{"compound": "(010)-oriented RuCo2Ni2Al5 surface", "space_group": "#38", "system": "4.0 Å film", "method": "GGA-PBEsol", "density of states within about 0.2 eV of the Fermi level [states/eV per atom]": 0.909, "spin polarisation near the Fermi level [%]": -26.00, "largest spin moment on one atom [μB]": 1.275}